First-principles data

LuSi (space group Cmcm, #63), Lu-rich by 0.2 at.% | r2SCAN + dilute-defect thermodynamics (remark: this method missed its lab check on diffusion in compounds) | effective activation energy of Lu vacancy diffusion along the c axis at 300 °C (formation + migration) 6.11 eV | effective activation energy of Si vacancy diffusion along the c axis at 300 °C (formation + migration) 1.26 eV | effective activation energy for diffusion along c via the Lu antisite-vacancy pair at 300 °C (formation + migration) 2.34 eV | effective E_a of diffusion by the divacancy mechanism at 300 °C, c direction, sum of formation and migration energies 4.86 eV | c-axis effective activation energy for diffusion mediated by Lu interstitials at 300 °C, E_f + E_m 6.25 eV | c-axis effective activation energy for diffusion mediated by Si interstitials at 300 °C, E_f + E_m 6.19 eV
elementary step *HF → *F + *H on the Al/Ni-terminated (110) surface of NiAl | r2SCAN+rVV10//rev-vdW-DF2 (remark: not checked against measurements) | energy of reaction with all species adsorbed separately -1.18 eV
reaction Rh(CH2CHCH2)(CO)2(g) + AlI3(g) + 1/2 H2(g) → RhAl(s) + CH3CHCH2(g) + 2 CO(g) + 3/2 I2(g) | ωB97M-V with measured sublimation enthalpies and rev-vdW-DF2's formation energy of the solid (remark: this method missed its lab check) | 298 K reaction enthalpy 0.48 eV
4H-SiC, gallium-on-carbon substitution (GaC), polytype 4H, site C_h, q = -1, N_def = 1E20 cm^-3, carrier scattering excluded | HSE06 (partly with r2SCAN force constants) + T-matrix and Boltzmann transport (remark: the same calculation in r2SCAN missed its lab check on dopants that give free carriers; the defect's scattering is probably a little low) | κ_L (⊥ c, 300 K) 187 W m⁻¹ K⁻¹ | κ_L ∥ c at room temperature 168 W m⁻¹ K⁻¹